Computed values

Crystal	Space group	System	Method	Calculated electronic band gap [eV]	measured
RbIBr₆	R3̄m, no. 166	-	DFT-LDA	0.85	-
CrTi₂HfN₄	R3m, no. 160	P = 4 GPa	r²SCAN	0.00	-
γ-Ba₄Ta₂O₉	P6₃/m, no. 176	P = 12 GPa	DFT-LDA	4.03	-
CV2	P-3m1	-	HISS	0.00	VC0.5 (alloy, orthorhombic, Pbcn): band gap = 0 eV (a metal, no gap)